Computed values

| Compound | Symmetry | System | Functional | Remark | Calculated smallest direct gap [eV] | experimental value |
|---|---|---|---|---|---|---|
| InSb-I(110) surface | - | 4.7 Å film | DFT (r2SCAN) | - | 1.562 | bulk InSb (zincblende, F-43m): band gap 0.17 eV (300 K) |
| Ge₂Sc₂SeTe₄(010) surface | Cm | 5.8 Å film | hybrid DFT (HSE06) | - | 2.265 | - |
| Cs₂SnI₆ double perovskite | - | - | HSE06+D3(BJ) | - | 0.707 | - |
| NaYF₄(11-20) surface | R-3m | 3.8 Å film | DFT (LDA) | - | 6.536 | - |
| MoSeTe | R3m | - | HSE06@PBE | - | 1.797 | - |
| AuYS₂(11-20) surface | P3m1 | 6.6 Å film | DFT (PBE) | doubtful: the cells may differ in a second way, such as a distortion that only some of them made, so their differences needn't come from the stated change | 0.847 | - |
| PdPtSe₂S₂ | P-1 | - | HSE06@PBE | - | 1.474 | - |
| ordered ZnS₀.₇₅Se₀.₂₅ | Cm | - | DFT (LDA) | - | 1.676 | - |
| ordered TiNCl₀.₅Br₀.₅ | Pmm2 | isolated sheet, 3 layers | RPBE | doubtful: the gap is so narrow that the bands may be crossed or inverted | 0.030 | - |
| zinc blende AlAs(110) surface | - | 4.1 Å film | hybrid DFT (HSE06) | - | 2.898 | bulk AlAs (F-43m): smallest direct gap 3.0 eV (300 K) |
| InSe | R3m | isolated sheet, 1 layer | TPSS | - | 1.887 | bulk InSe (rhombohedral, R3m): smallest direct gap 1.35 eV |
| ordered Ge₀.₄Si₀.₆ | C2/m | - | HSE06@PBE | - | 1.401 | - |